We ran LDA on the (110) face of Cu4 Si1 (space group No. 87) (4.0 Å film) and found that its WF is 4.35 eV.
We ran LDA on a (100) film of BaPt4Si4 (about 13 Å thick (on the ordered crystal's own axes), with Cu for the outermost Pt) and found that its WF is 4.08 eV.
When a film with its surfaces parallel to the (100) planes of Mg1 Pd1 Sr1 (about 8 Å thick, with Si for the outermost Pd) is calculated with GGA-PBEsol, the WF is 3.67 eV.
We ran r²SCAN on the (11-20) face of Ca2 Cu1 Mg2 (space group No. 166) (5.2 Å film) and found that its WF is 3.03 eV.
When the (100) face of Nb2 Se1 (space group No. 12) (13.9 Å film) is calculated with GGA-PBEsol, the WF is 4.00 eV.
When the (100) face of Ge1 N1 Sc3 (space group No. 127) (12.2 Å film) is calculated with r2SCAN+SOC, the WF is 2.62 eV.
When the (10-10) face of Ag1 Cu2 Ga1 Sc4 (space group No. 166) (4.0 Å film) is calculated with r²SCAN, the WF is 3.30 eV.
When the (101) surface of Mg5In4Al (space group P4/mmm) (9.4 Å film) is calculated with r²SCAN, the WF is 3.87 eV.